tetragonal potassium lithium copper oxide (KLi2CuO2) (#139)
functional: HSE
remark: doubtful
hole mass (harmonic mean over directions): 2.130 m_e

monoclinic barium strontium cadmium antimonide (Ba3SrCd2Sb4) (#8)
functional: GGA-PBEsol
hole mass (harmonic mean over directions): 0.215 m_e
shear modulus (Hill average): 18.33 GPa
Young's modulus (Hill average): 46.40 GPa
highest zone-centre vibration of the computed cell: 145.0 cm⁻¹
energy of mixing from Ba2CdSb2 and Sr2CdSb2 in the Cmc21 structure: -8.576 meV/atom
Poisson's ratio (Hill average): 0.266